Computed values

Within HISS, O-deficient site (V_O) with added H close to the a-ZrO$_2$/a-Al$_2$O$_3$ interface (5.2 Å deep in a-Al$_2$O$_3$, measured from interface 1) (remark: one site in one model; shallow levels aren't counted; the passivant doesn't stay bonded at the defect; a nearby site is lower; a lower state of another sort isn't counted; includes a wider rearrangement of the stack; its depth differs with its charge) is found to have a stable charge with the Fermi level at the VBM of amorphous ZrO2 of 3 e and a stable charge with the Fermi level at the CBM of amorphous ZrO2 of -1 e.